First-principles data

At the r2SCAN+rVV10 level, Cu2KNbS4 (010) (Ama2, orthorhombic) shows an IP of 4.77 eV.
According to r²SCAN, AsZnZr2 (11-2) (P21/m, monoclinic) has a work function φ of 4.00 eV.
According to r²SCAN, the (100) surface of Ba2PbO3 (P21/c) has a surface formation energy of 0.32 J m-2.
At the r2SCAN+U level, Er2O14Se2Te2Zn (P-1, triclinic) shows an enthalpy of formation of -1.86 eV per atom.